Computed values

Within PBEsol+D3(BJ), monoclinic Ga$_4$Se$_3$S (Pm) (remark: doubtful: it includes the strain energy of another functional's geometry) is found to have a configurational energy relative to the ordered Cm structure containing 39% unlike pairs of 0.558 meV/atom.